DFT results

Crystal	Space group	Theory	Remark	Incompressibility [GPa]
hexagonal FeVP	#194	r2SCAN meta-GGA	-	246
orthorhombic ordered YFe2Si0.5Ge1.5	#38	GGA-PBEsol	-	145
orthorhombic TaZrCo4Si4	#65	HSE06 hybrid DFT	-	224
SrSbPO6	P312	GGA-PBEsol	-	120
rhombohedral Ni4PdCu3	#166	MACE-MPA-0 (machine-learned potential)	-	164
cubic Ir4YSr	#216	r2SCAN meta-GGA	-	187
rhombohedral ordered In0.125Ga0.625Al0.25P	#160	PET-OMAD-S (machine-learned potential)	-	77
ScLaAl2Si2	P-3m1	GGA-PBEsol	-	87
triclinic MoYLa2O6	#1	CHGNet 0.3.0 (machine-learned potential)	not the ground state	98
tetragonal Ru2LaSiAs	#107	HSE06 hybrid DFT	-	137
tetragonal ScSrSb	#139	SG4	-	47
Y2ZnAl	Imm2	PET-OMAD-S (machine-learned potential)	-	58
rhombohedral HgAsP	#160	GGA-PBEsol	-	27
cubic ZnSrBa	#216	HSE06 hybrid DFT	-	14
orthorhombic Au5Ag3	#38	EAM (force field)	-	143
Nb7Ge	Pm-3	r2SCAN meta-GGA	-	178